Crystal  System  Functional  Remark  Mean energy of the minority-spin C p level in the conduction band (above the valence band edge) [eV]  Bottom of the minority-spin C p level in the conduction band (above the valence band edge) [eV]  Top of the minority-spin C p level in the conduction band (above the valence band edge) [eV]  Filling of the minority-spin C p level in the conduction band [%]  Share on C of the minority-spin C p level in the conduction band [%]
C-doped cubic BN (F-43m) with 1.56% of the B sites substituted (1.3×10²¹ cm⁻³)  neutral dopant in a 3m configuration, repeated periodically, cell clamped at the dopant-free r2SCAN lattice, SO coupling ignored  r2SCAN meta-GGA  not checked against measurements  5.30  5.08  5.43  0.0  36